Computed values

r2SCAN+rVV10 predicts that a neutral Be-site vacancy (site 1 of 2) in Mg2BeCdS4 in R3m (64-atom cell, from the pure elements) (remark: doubtful: it includes the strain energy of another functional's geometry) has an E_f of 4.11 eV.
PET-OMat-S (machine-learned potential) predicts that neutral interstitial B in V2Al in I4/mmm (27-atom cell, Al-rich) has an E_f of 0.89 eV.
N12 predicts that the neutral Al self-interstitial in Sc2Ga5Al in Pbam (32-atom cell, from the pure elements) (remark: doubtful: it includes the strain energy of another functional's geometry) has an E_f of 1.86 eV.
r2SCAN+D3(BJ)-ATM predicts that a neutral Sb vacancy (5-fold site) in Sr2Pd4SnSb3 in P-4m2 (30-atom cell, from the pure elements) has an E_f of 3.01 eV.
DFT (r2SCAN) gives a neutral Te-site vacancy (site 5 of 5) in a sheet of Sb4STe5 (20-atom cell, from the pure elements) an E_f of 1.32 eV.
SevenNet-0 (machine-learned potential) gives a neutral S-site vacancy (site 2 of 2) in Y8As3PS4 in R-3m (32-atom cell, from the pure elements) an E_f of 4.64 eV.
DFT-PBEsol predicts that a neutral O-site vacancy (next to 1 Ni) in Ba2NiO4 in I4/mmm (35-atom cell, from the pure elements) has an E_f of 0.73 eV.
LAK gives a neutral Ti antisite on the Sn site in ScTiSnN in P6_3mc (32-atom cell, from the pure elements) (remark: doubtful: it includes the strain energy of another functional's geometry) an E_f of 0.52 eV.
DFT-PBEsol predicts that a neutral Ca vacancy in Ba2Ca2As2O in I4/mmm (35-atom cell, from the pure elements) has an E_f of 4.14 eV.
r2SCAN+SOC predicts that a neutral Sn-site vacancy (site 1 of 3) in LaTa6Sn6 in P6/mmm (26-atom cell, from the pure elements) has an E_f of 4.09 eV.
MACE-MPA-0 (machine-learned potential) gives a neutral Al-site vacancy (next to 6 Al, 2 Cu and 2 Pt) in Pt3Cu2Al10 in I4/mmm (30-atom cell, from the pure elements) an E_f of 2.06 eV.
r2SCAN+D3(BJ) predicts that a neutral Pb vacancy (3-fold site) in PbZnS2 in P3m1 (32-atom cell, from the pure elements) has an E_f of 3.51 eV.